monoclinic In2AlF5 in C2/c, no. 15
functional: r²SCAN+rVV10
cell volume per atom: 14.9 A^3/atom

tetragonal PdPt2 in I4/mmm, no. 139
functional: r2SCAN meta-GGA
density of states at the Fermi energy: 1.55 per eV per atom

monoclinic Ba4BiAsI2 in P2/m, no. 10
functional: r²SCAN+rVV10
formation energy: -1.66 eV atom⁻¹

tetragonal DyRuAsO in P4/nmm, no. 129
functional: r2SCAN meta-GGA
R at λ = 450 nm: 41 %
R at λ = 550 nm: 48 %
R at λ = 633 nm: 44 %
R at λ = 650 nm: 43 %